1. HfSnO₄ (Pmn2₁, #31): r²SCAN ε_s 22.2
2. AcSBr (P4/nmm, #129), uniaxial [001] strain of -1.2%: r²SCAN ε_s 11.8